[HSE06@PBE] InGa3Al2P6 [Cm], +2.4% (100) biaxial strain, out-of-plane dimension fixed: computed Eg = 1.82 eV
[PBE+D3(BJ)] BiSbSeTe2 [R3m]: atomic volume = 30.7 Å³ per atom
[DFT (r2SCAN)] Ta5Hf3C8 [R-3m]: electronic density of states near the Fermi level (within about 0.4 eV) = 0.253 states/eV per atom
[rigid-ion Morse (force field)] cubic strontium titanate, +2.4% uniaxial strain parallel to [110]: strain energy = 5.229 meV/atom, applied uniaxial stress (σ > 0 for tension) = 5.700 GPa
[HSE06@PBE] GaNbC2 [P63mc], +3% biaxial strain in the (11-20) plane, other dimensions held: computed Eg = 1.06 eV
[DFT (PBEsol)] Li2TaNbO6 [R3], +2.25% (10-10) biaxial strain, out-of-plane dimension fixed: strain energy = 5.519 meV/atom, ⟨σ∥⟩ (tension positive) = 3.841 GPa
[HSE06@PBE] Ga8Se5S3 [P3m1], -0.5% biaxial strain parallel to (0001): computed Eg = 2.04 eV
[DFT (PBE)] CsLiH4SO5 [Cm]: E_f = -1.42 eV atom⁻¹
[Stillinger-Weber (force field)] 8H-ZnS [P63mc], +0.8% biaxial strain in the (0001) plane: strain energy = 0.752 meV/atom, ⟨σ∥⟩ (tension positive) = 0.745 GPa
[vdW-DF-cx] Na2Hg2CTe [P-6m2] (remark: doubtful: it relaxed to a cell whose proportions differ from the given one's by over 8%): E_f = 0.57 eV atom⁻¹
[HSE06@PBE] Ba2PbHf3O9 [P4/mmm], +1.5% biaxial strain parallel to (110): computed Eg = 4.62 eV
[DFT (r2SCAN)] Al5N4As [I-4]: Debye temperature ΘD from the average sound velocity = 747.1 K
[DFT (PBE)] normal spinel magnesium orthostannate: polycrystalline shear modulus in the Voigt-Reuss-Hill approximation = 66.92 GPa, modulus of elasticity (Hill average) = 173.2 GPa, ΔE (vs. Imma phase) = 26.71 meV/atom, Poisson's ratio from the Hill-averaged bulk and shear moduli = 0.294, aggregate compressional wave velocity VP = 6.974 km/s; vs lab value: longitudinal speed of sound 6.83 km/s (spinel, polycrystal)
[DFT (PBEsol)] ScMg2Se3F [P-6m2]: harmonic mean of the directional hole effective masses = 0.497 m_0
[DFT (PBE)] NaInTe2 [I4/mcm]: computed Eg = 0.54 eV
[DFT (r2SCAN)] Ti2ZrMoSi4 [Pmm2]: atomic volume = 15.7 Å³ per atom